formula, symmetry, theory, volume [Å³ per atom]
Li3V(HPO4)(PO4)(OH), "C2/m, no. 12", r²SCAN+U, 10
RbSnO(AsO4), "Pna21, no. 33", r²SCAN, 16
SrAg2NiF6, "P21/c, no. 14", r²SCAN+U, 14
La2NTe, P4/nmm, r²SCAN+rVV10, 26